Formula & Case & Functional & Remark & Vibrational frequency in the harmonic approximation [cm⁻¹] \\
\hline
clean 2×1-reconstructed Si0.25Ge0.75(001) surface & band of the scissor of AsH2 bonded to Si (one mode per cell) at the reacting site after the step AsH3(g) → AsH2* + H* (at the two atoms of one dimer (bare Si and bare Si)), simulation cell of 2.5 nm² & PBEsol & the product may have lower forms & 927 \\
hydroxylated α-cristobalite SiO2(101) (single silanols, 4.9 OH/nm²) & band of the O-H stretch of hydrogen-bonded OH bonded to Si (one mode per cell) at the reacting site before the step O-HfCl3* + MeNH2 → O-HfCl2(NHMe)* + HCl (earlier: HfCl4 binds at O-H and loses Cl as HCl), simulation cell of 1.6 nm² & PBEsol & such values missed their lab check in r2SCAN+rVV10 & 3441 \\